First-principles data

Task: estimate the r2SCAN+rVV10//rev-vdW-DF2 result for TiI* → Ti* + I* on Al-terminated Al3Ti(110) (remark: the same calculation in rev-vdW-DF2 missed its lab check).
Answer: E_TS − E_IS, with the adsorbed reactant as initial state 0.98 eV

Q: What does r²SCAN give for a Ga atom (neighbours O at 1.79, 1.87, 1.88 and 2.00 Å; nearest metal Ga at 2.84 Å; 3.25 Å from the defect) at interstitial H (charge +1; as a hydroxyl; nearest metals Ga at 2.3 Å, Zn at 2.5 Å, Zn at 2.9 Å, In at 3.0 Å and In at 3.1 Å) in a-In–Ga–Zn–O with cation ratio In:Ga:Zn = 2:2:1 (remark: not checked against measurements; a learned potential made the glass; without the cell's charged background, about 0.2 eV higher per unit of positive charge; with the core hole its sign may differ)?
A: The initial-state Ga 1s core-level shift (CLS) from the mean Ga binding energy in the defect-free film is 0.13 eV and the initial-state Ga 1s core-level binding energy shift relative to the same atom in the defect-free structure is 0.42 eV.

Task: estimate the r²SCAN result for substitutional Re on the Zr site in monoclinic zirconium oxide (net spin 3 μB at charge 0 and 2 μB at charge -1) (remark: such values missed their lab check).
Answer: ΔE_rel at q = 0, initial geometry q = -1 0.68 eV, Huang–Rhys factor S for relaxation in charge state 0 from the geometry of charge state -1 12, effective phonon frequency ħΩ for charge state 0 in the 0/-1 configuration coordinate diagram 46 meV and effective phonon frequency ħΩ for charge state -1 in the 0/-1 configuration coordinate diagram 41 meV

Q: What does B3LYP-D4/C-PCM give for the aqueous cleavage of the B-O bond of [B(OH)F2-OSiH3]⁻ (a cluster model of borosilicate glass) by HF (3 further explicit waters, etchant at 1 mol/L, dissociative path) (remark: this method missed its lab check; rough, as its top isn't a saddle)?
A: The rise in G at 25 °C evaluated between the same two points as the ωB97M-V barrier is 69.6 kJ/mol.

Task: estimate the r2SCAN+rVV10 result for the band of the wag of SiH2 bonded to two Si (mixed with the twist of SiH2 bonded to two Si; one mode per cell) at the reacting site after the step Si2H6(g) → Si2H5* + H* (at the two atoms of one dimer (bare Si and bare Si)) on clean Si0.25Ge0.75(001)-2×1 (2.5 nm² cell) (remark: the product may have lower forms).
Answer: relative contribution of the named vibration to the band 48 %

Q: What does scalar-relativistic LDA give for an isolated pair of neutral V and In atoms (lowest electronic state found, relative to the separate atoms) (remark: not checked against measurements)?
A: The interatomic potential energy U(r) at r = 0.6 Å is 1027.1 eV, the interatomic potential energy U(r) at r = 0.7 Å is 581.8 eV, the interatomic potential energy U(r) at r = 0.8 Å is 350.3 eV, the interatomic potential energy U(r) at r = 0.9 Å is 222.0 eV, the interatomic potential energy U(r) at r = 1 Å is 145.4 eV and the interatomic potential energy U(r) at r = 1.1 Å is 96.94 eV.

Q: What does ωB97M-V//ωB97X-D3(BJ) give for gaseous InMe2(vinyl) (name: dimethyl(vinyl)indium)?
A: The cation energy change on optimisation from the neutral molecule's geometry is -0.99 eV.

Task: estimate the RPBE//r2SCAN+rVV10 result for the etch step CH2F2(g) → CH2F (on 1 N) + F (on 1 Ga) (CH2F2 breaking its C-F bond) on bare GaN(10-10) (0.99 nm² cell) (remark: not checked against measurements).
Answer: forward barrier from the adsorbed state 1.23 eV, E_TS (relative to separated reactants) 1.27 eV, E_a,rev 3.06 eV and overall barrier height (largest energy of any state relative to any preceding state) 1.27 eV

Task: estimate the HSE06 result for beryllium- and hafnium-codoped wurtzite AlN, with 16.7% and 16.7% of cation sites occupied, respectively (stress-free, one quasi-random Al32Be8Hf8N48 cell) (remark: not checked against measurements).
Answer: a-axis length 3.171 Å and cell length c 4.886 Å

Q: What does rev-vdW-DF2//r2SCAN+rVV10 give for the reaction BCl3(g) → BCl2* + Cl* (dissociative adsorption; the two halves go to neighbouring atoms of two dimers in one row) at whichever two nearby dimer atoms give the lowest path (bare Ge and bare Ge) on clean Ge(001)-2×1 (2.56 nm² cell) (remark: not checked against measurements)?
A: The precursor-state adsorption energy before reaction (negative = bound) is -0.81 eV and the E(product) − E(separated reactants) is -1.01 eV.

Task: estimate the r2SCAN-D4//ωB97X-D3(BJ) result for dissociative electron attachment to gas-phase TiCl(NH2) producing TiCl⁻ and NH2 (remark: not checked against measurements).
Answer: minimum energy thermochemically required for the reaction at 0 K 3.05 eV

Q: What does r2SCAN+rVV10 give for Ta5 cluster on Al(111) (remark: this method missed its lab check; reactions weren't searched for, so a lower one may exist)?
A: The energy of the surface-bond-breaking configuration relative to the lowest-energy intact configuration is -3.01 eV.